DFT results

Crystal	Symmetry	Method	Result
CaCdO2	R-3m	r²SCAN	optical dielectric constant calculated with r2SCAN 4.25
Ba2Hg7Te8	P422	r²SCAN	mass density 7.67 g/cm^3; formation energy with respect to competing phases 13 meV per atom; cohesive energy per atom 2.13 eV atom⁻¹